DFT results

1. CsCeZnSe2S (Cmcm): DFT-HSE06 theoretical lowest direct bandgap 3.11 eV, theoretical energy gap including spin-orbit interaction 3.08 eV